Computed values

Q: What does LAK on r²SCAN geometries give for a Zn atom (bonded to 4 O; 2.34 Å from the defect) at interstitial H (charge -1; as H on metal; nearest metals Zn at 1.7 Å, Ga at 1.7 Å, Zn at 2.3 Å, Zn at 2.7 Å and Ga at 3.1 Å) in non-crystalline In–Ga–Zn oxide with [In]:[Ga]:[Zn] = 4:1:1 (remark: such values missed their lab check; a learned potential made the glass; usually not the lowest form at this charge)?
A: The nuclear quadrupole coupling constant C_Q of ⁶⁷Zn is 21.0 MHz.

Task: estimate the rev-vdW-DF2 on r²SCAN+rVV10 geometries result for the reaction Si-O + H2 → Si-H + H-O of one molecule with one Si-O bond in HfSiO4 (amorphous) (one scissile bond (1.62 Å, chosen for a low TS), attacked Si center bound to 4 O, leaving-group O to 1 Si and 2 Hf at 98° and 155° to the scissile bond) (remark: not checked against measurements; a learned potential made the glass; the search is unsure in glasses with a metal).
Answer: energy of the pre-reaction complex relative to the gas-phase molecule and the bare glass 0.26 eV

Q: What does B2GP-PLYP-D3(BJ)//ωB97X-D3(BJ) give for the gas-phase EI fragmentation pathway GeHI3 + e⁻ → GeHI2 + I⁺ + 2e⁻ (remark: not checked against measurements)?
A: The 0 K thermochemical limit for the reaction is 12.83 eV.

Q: What does LC-ωPBE-D3(BJ)/SMD//B3LYP-D4 with no outer waters and a literature proton hydration energy give for H⁺ dissociation from aqueous [NbOF4(H2O)]⁻ to form [NbOF4(OH)]²⁻ (remark: the same calculation in ωB97M-V/SMD missed its lab check; the method's mean absolute error on like measurements is 4.1 log units)?
A: The −log Ka at 25 °C is 11.7.

Task: estimate the DFT-r2SCAN result for half-Heusler MgNiSb (F-43m) (r2SCAN structure).
Answer: vF (Fermi-surface average) 7.40 ×10⁵ m/s

Q: What does r²SCAN + T-matrix and Boltzmann transport give for Pd on a lattice site in C (carbon) (Fd-3m) (charge state +1, 1 unpaired electron, free-carrier scattering neglected, defect concentration 1 × 10²⁰ cm⁻³) (remark: this method missed its lab check on dopants that give free carriers; leaves out scattering by the defect's spin or reorientation; rough, as its spin state depends on the k-points)?
A: The thermal conductivity (lattice part, 200 K) is 498 W/(m·K), the thermal conductivity (lattice part, 400 K) is 398 W/(m·K) and the thermal conductivity (lattice part, 600 K) is 374 W/(m·K).

Q: What does DFT-r2SCAN give for interstitial H in amorphous Ga2O3 (charge -1, with H bonded to Ga at 1.62 Å, Ga at 1.90 Å, and 2.44 Å from the nearest O) (remark: a learned potential made the glass; this method's wavenumbers just missed their lab check)?
A: The highest H vibrational frequency in the harmonic approximation is 1711 cm⁻¹ and the net charge on H by Bader partitioning is -0.45 e.

Task: estimate the DFT-HSE06 result for Hf at an interstitial site in germanium-I (at the global minimum of its migration energy profile) (remark: the same calculation in r2SCAN missed its lab check).
Answer: minimum principal component of the elastic dipole tensor, charge state +2, Fermi level at the valence band maximum (positive for expansion) 9.2 eV, middle eigenvalue of the elastic dipole tensor, charge state +2, EF at the valence band maximum (positive for lattice expansion) 9.2 eV and largest elastic dipole eigenvalue at charge +2, Fermi energy at the valence-band maximum (positive if the lattice expands) 12.2 eV

Task: estimate the a collision-limit estimate on PBE0-D3(BJ) result for the gas-phase reaction TaCl(NH2)4 → TaCl(NH2)3 + NH2 (remark: not checked against measurements).
Answer: log10(k∞,max/s⁻¹) at 200 °C -19.3, log10(k∞,max/s⁻¹) at 300 °C -12.6 and log10(k∞,max/s⁻¹) at 400 °C -7.9

Q: What does HSE06-D3(BJ)//r²SCAN+rVV10 with a CCSD(T) cluster correction give for the etch step (*O)3TiF + HF(g) + H2O(g) → (*O)2TiF2···*OH + H2O(g) (HF adding across the Ti-O back bond, with H2O as the proton's relay; Ti in place of the reacting Si atom) on hydroxylated (101) face of α-cristobalite (SiO2) bearing 4.9 Q³ silanols per nm² (simulation box with 1.63 nm² in-plane area) (remark: r2SCAN+rVV10 missed its lab check on barriers; a better way to the gas may need less; a lower adsorbed state, with the proton already passed, may exist)?
A: The largest forward energy span between any two states of the reaction profile, including desorption is 0.84 eV.

Q: What does a mean-field microkinetic model on rev-vdW-DF2 (worse than guessing on published processes) give for thermal ALD of TiAl on Al-terminated γ-TiAl(110) from Ti(CH3)Cl3, then Al(CH3CH(CH2)CH3)3 (doses: 10 Pa for 2 s then 100 Pa for 10 s, with 5 s purges) (remark: this model missed its lab check; growth from the precursor alone may be false; the model has no sink for the precursor's carbon, so any that stays limits growth; saturation is unsure, as dense layers rebuild the surface; unlimited, CVD-like growth from an endless supply of gas, off the film's composition, with solid TiC favoured; the amount may depend on the film's assumed reach; the precursor alone deposits more if its residues can form a compound)?
A: The net Al atom uptake per ALD cycle at 300 °C is 120 atoms/nm², the net Ti atom uptake per ALD cycle at 300 °C is 38 atoms/nm², the net Al atom uptake per ALD cycle at 400 °C is 510 atoms/nm² and the net Ti atom uptake per ALD cycle at 400 °C is 240 atoms/nm².

Q: What does HSE06 ΔSCF on r²SCAN geometries give for the O atom (of those within 4 Å) whose 1s level changes most at interstitial H (charge -1) in non-crystalline In–Ga–Zn oxide with [In]:[Ga]:[Zn] = 10:1:1 (remark: not checked against measurements; a learned potential made the glass; some sites include a lasting rearrangement of the glass; most sites probably have a lower form)?
A: The O 1s ΔBE spread (1σ over 15 sites) is 0.50 eV.

Task: estimate the r²SCAN+rVV10 result for wurtzite AlN with Si on 2.08% of the cation sites and C on 2.08% of the anion sites (stress-free, one quasi-random Al47SiCN47 cell).
Answer: mean Born effective charge of C, ⊥ c -2.59 e and mean Z*∥(C), parallel to c -2.65 e

Q: What does ωB97X-D3(BJ) give for the reactant adduct in the vapor-phase ligand-exchange step Ta(CH3)3Cl2 + BH3 → TaH(CH3)3Cl + BH2Cl (S = 0)?
A: The B–Cl separation for the bond created by the reaction is 3.50 Å and the MBO of the B–Cl bond that forms in the reaction is 0.00.

Q: What does RPBE on r²SCAN geometries give for a vacancy of Ta in amorphous Ni50Ta50 (mean over sites) (remark: not checked against measurements; a learned potential made the glass; only 2 sites gave a value; sites were chosen for an easy hop of the host's atom)?
A: The migration barrier for a neighbouring Ta atom jumping into the vacancy is 0.22 eV.

Task: estimate the LAK on r²SCAN geometries result for an O atom (bonded to 1 In and 2 Ga at 1.84 to 2.46 Å) in amorphous In-Ga-Zn oxide (In:Ga:Zn = 1:4:1) (defect-free, quenched sample 1) (remark: such values missed their lab check; a learned potential made the glass).
Answer: ¹⁷O quadrupole coupling constant (C_Q) -3.34 MHz

Q: What does RPBE//rev-vdW-DF2 give for the dissociation step *Al(C2H5)Cl → *AlCl + *C2H5 on the (111) facet of Al3Sc terminated by both Al and Sc (remark: this method puts whole depositions too far uphill)?
A: The reaction energy relative to isolated adsorbed species, without coadsorbate interactions is 0.40 eV.

Task: estimate the rev-vdW-DF2 result for Ni_3/h-BN monolayer (lowest total energy among the structures sampled, no cluster-surface reaction) (remark: the same calculation in r2SCAN+rVV10 missed its lab check; the program warned about an electronic state; a cluster changed between flat and heaped in this method).
Answer: Eb = (E_slab + n E_atom − E_cluster/slab)/n 2.36 eV

Q: What does r²SCAN+rVV10 give for a Cl atom (bonded to Ga) of gaseous chlorodimethylgallium (GaMe2Cl) (one molecule in free space)?
A: The length of the Cl–Ga bond is 2.17 Å.

Task: estimate the DFT-r2SCAN result for an O atom (bonded to 3 In and 1 Zn; 3.77 Å from the defect) at an O vacancy holding two H (charge +2; as one H on metal and a hydroxyl; the missing O was bonded to 3 In; nearest metals In at 2.0 Å, In at 2.3 Å, In at 2.6 Å, In at 2.9 Å and In at 3.3 Å) in amorphous In-Ga-Zn oxide (In:Ga:Zn = 5:1:6) (remark: such values missed their lab check; a learned potential made the glass; the sign means little, as η is near 1).
Answer: ¹⁷O quadrupole coupling constant (C_Q) 1.96 MHz and electric-field-gradient (EFG) asymmetry η 0.96

Q: What does PBEsol ΔSCF on r²SCAN geometries give for Ga on the Zn site in zincite (zinc monoxide) (charge +1, atom: O with 1 Ga at 1.87 Å and 3 Zn at 2.03 to 2.04 Å, 1.9 Å from the defect) (remark: such values missed their lab check)?
A: The O 1s core-level shift relative to the perfect crystal is 0.96 eV.

Task: estimate the r²SCAN+rVV10 result for bis(ethylcyclopentadienyl)ruthenium adsorbed on a full inhibitor layer of ethanol (bound by EtOH → C2H5O* + ½ H2; 4.7 per nm²), less one molecule per cell, on bare Cu(111) (1.48 nm² cell).
Answer: closest approach of the molecule's H to any surface Cu atom 2.84 Å, precursor Ru height above the top non-hydrogen atom of the undisturbed layer 2.4 Å and net molecular charge in the adsorbed state (Bader partitioning) -0.01 e

Task: estimate the DD-PBE0 on HSE06 geometries result for Tc on the Ga site in InGaZnO4 (indium gallium zinc oxide) (P2/m) (Ga and Zn ordered in rows, charge +3, spin 1/2, about Cs symmetry, nucleus: Ga with 5 O at 1.84 to 2.09 Å, 3.44 Å from the atom with the most spin, mean of 2 alike) (remark: the isotropic part lacks core polarization).
Answer: isotropic hyperfine parameter a(⁶⁹Ga) 5.96 MHz and b(⁶⁹Ga) (axial hf term, A∥ = a + 2b) 0.57 MHz

Q: What does r²SCAN+rVV10 on r²SCAN geometries give for an added Mn atom in a-SiO2 (charge state +2, EF at midgap, averaged over the lowest-energy site of each cell) (remark: not checked against measurements; a learned potential made the glass)?
A: The solution energy relative to bulk Mn is 1.91 eV and the solution energy relative to a free Mn atom is -1.54 eV.